formula  system  functional  remark  principal ²⁰⁹Bi hyperfine value (smallest in size) [MHz]  principal ²⁰⁹Bi hyperfine value (middle in size) [MHz]  principal ²⁰⁹Bi hyperfine value (largest in size) [MHz]
C-type yttrium oxide  point defect Bi_Y, charge -1, spin 1/2, on the Y site with 6 O at a mean 2.28 Å, about C3 symmetry, nucleus: Bi with 6 O at 2.37 to 2.61 Å, part of the defect and with the most spin  HSE06  this charge is never the stable one; the isotropic part lacks core polarization  -370  -2214  -2214